DFT results

According to rev-vdW-DF2, NH₂NH* on NH-precovered Ru(0001), 9.8 NH nm⁻² (A = 1.02 nm²) (remark: the layer rearranges into a higher form than its reference, and a lower one may exist) has a closest N(ads)–Ru(surf) contact of 2.09 Å, a N–H bond distance in the adsorbate of 1.03 Å and an internal N-N bond length of the adsorbate of 1.45 Å.